crystal  symmetry  system  theory  result  measured
CuPt-ordered GaInSb₂  -  (112̄0)-oriented surface, 8.9 Å film  DFT-PBEsol  electron affinity 3.98 eV  -
Sc4Sb4Se3S  I4mm  -  DFT-PBEsol  energy of formation -1.09 eV/atom  -
Al₂In₂P₃As  Fmm2, orthorhombic  neutral As-on-In antisite defect, 32-atom cell  DD-RSH-CAM  calculated widest gap near the Fermi level 0.808 eV; calculated gap between filled and empty levels 0.808 eV  -
ilmenite NbLiO₃  -  Bi-for-Nb substitution, 1 in 8  r2SCAN0  calculated widest gap near the Fermi level 5.327 eV; calculated gap between filled and empty levels 5.327 eV  undoped NbLiO3 (R3c): band gap = 4.0 eV (approximate)